Compound & Space group & System & Method & Remark & Mean initial-state In 3d binding energy shift of 3 atoms at 2.7 Å from the defect centre, relative to the pristine crystal [eV] & Mean initial-state P 2p binding energy shift of 3 atoms at 3.6 Å from the defect centre, relative to the pristine crystal [eV] & Mean initial-state P 2p binding energy shift of 5 atoms at 4.1 Å from the defect centre, relative to the pristine crystal [eV] & Mean initial-state In 3d binding energy shift of 5 atoms at 4.5 Å from the defect centre, relative to the pristine crystal [eV] & Mean initial-state P 2p binding energy shift of 3 atoms at 4.8 Å from the defect centre, relative to the pristine crystal [eV] \\
\hline
cubic InP & F-43m & O(P)-Sn(In) pair, charge 0 & DFT (r2SCAN) & such values missed their lab check, which had only other elements; one k-point can split like atoms by about 0.3 eV & 0.32 & 0.01 & 0.08 & 0.02 & -0.05 \\